## tetragonal PaNa4F10 (P4/m, tetragonal)
r2SCAN shifted to the HSE06 gap results
refractive index at long wavelengths: 1.49
electronic permittivity: 2.21
refractive index at 589 nm: 1.51
birefringence at long wavelengths: 0.116
birefringence at 589 nm: 0.138
Abbe number: 35

## BaRu2C2 (Fddd)
r²SCAN results
colour CIELAB (L*): 75
colour CIELAB (a*): -2
colour CIELAB (b*): -2
colour CIELAB (C*): 2

## YPdCu (Cmcm)
r²SCAN results
volume: 18.6 Å³/atom

## rhombohedral InCuPdBa (R3m, rhombohedral)
r²SCAN results
width of hyperbolic range: 0.00 eV
mean interband ε2 from 800 to 2500 nm: 18

## Ca2Ru2Ga (Immm)
r²SCAN results
bulk modulus: 88 GPa

## orthorhombic Ni10YBa (Pmmm, orthorhombic)
r²SCAN results
plasma frequency: 3.57 eV
rms Fermi velocity: 2.99 ×10⁵ m/s
resistivity times mean free path: 13.8 ×10⁻¹⁶ Ω m²
lowest plasma frequency: 3.35 eV
highest plasma frequency: 3.89 eV
resistivity times mean free path along best axis: 11.4 ×10⁻¹⁶ Ω m²

## trigonal Sr2BaAs2 (P-3m1, trigonal)
r2SCAN+rVV10 results
mean electron mass: 0.75 m_e

## La2Mg16Ag (R3m)
r²SCAN results
resistivity times mean free path along worst axis: 28.5 ×10⁻¹⁶ Ω m²

## tetragonal Co3ZrHf2 (P4/mmm, tetragonal)
r²SCAN results
energy of formation: -0.38 eV/atom

## monoclinic VSr2BaF8 (P2/m, monoclinic)
r2SCAN+U results
mean Bader charge (Ba): 1.71 e
mean Bader charge (Sr): 1.72 e
mean Bader charge (V): 1.64 e
mean Bader charge (F): -0.85 e

## Ta2Se (C2/m)
r²SCAN results
permittivity at 633 nm (ε1): 2.4
permittivity at 633 nm (ε2): 20

## orthorhombic MgCaBaAs2 (Cmc21, orthorhombic)
r2SCAN+rVV10 results
shear modulus: 30.4 GPa
Young's modulus: 74.6 GPa
Poisson ratio: 0.23
density: 4.18 g/cm³
hydrostatic bulk modulus: 44.0 GPa
universal anisotropy index: 0.35